Computed values

Mg14GaSn [P-6m2], neutral Ga-on-Mg antisite (next to 2 Ga and 10 Mg), 32-atom cell, from the pure elements / LDA (remark: doubtful: it includes the strain energy of another functional's geometry) / formation enthalpy: -0.07 eV
rutile GeO2 [P42/mnm], (100) slab, t_film = 11.1 Å / LDA / electron affinity χ: 6.53 eV
Ru2Rh [P-3m1] / HSE06 / computed electronic band gap: 0.00 eV
YCuF6 [R-3], Zn_{Cu} defect, 1 of 4 replaced / HSE06 / computed widest gap in the density of states around EF: 5.394 eV / computed ε(lowest unoccupied) − ε(highest occupied): 0.878 eV / net magnetic moment of the simulation cell (spin only): 7 Bohr magnetons / largest local spin magnetic moment μ_spin: 1.260 Bohr magnetons
ordered Mg0.5Cd0.5Te [Pmc21], (110) slab, t_film = 7.9 Å / HSE12s / electron affinity χ: 3.33 eV
YScAgZn [F-43m] / PBEsol / atomic volume: 20.7 A^3/atom
ScAuO3 [Cmmm], neutral Sc-on-Au antisite (site 1 of 2), 30-atom cell, from the pure elements / MACE-MPA-0 (machine-learned potential) / formation enthalpy: -8.78 eV
2H-GaP, Rh_{Ga} defect, 1 of 18 replaced / r2SCAN / substitution energy E_sub: 1.77 eV
NaGaAs [C2/m], (001) slab, t_film = 21.3 Å / HSE06 / surface energy γ: 0.22 J m⁻²
LaAl3O6 [C2/c], (001) slab, t_film = 8.2 Å / PBEsol+D3(BJ) (remark: doubtful: it includes the strain energy of another functional's geometry) / surface energy γ: 2.05 J m⁻²
CaMgAl4 [F-43m], Y substituting for Ca, 1 in 8 / SCAN (remark: doubtful) / density of states N(E) averaged over approximately EF ± 0.4 eV: 0.524 states/eV per atom
BaRuIrAs2 [I-4m2], (100) slab, t_film = 6.1 Å / r2SCAN / density of states N(E) averaged over approximately EF ± 0.2 eV: 0.510 states/eV per atom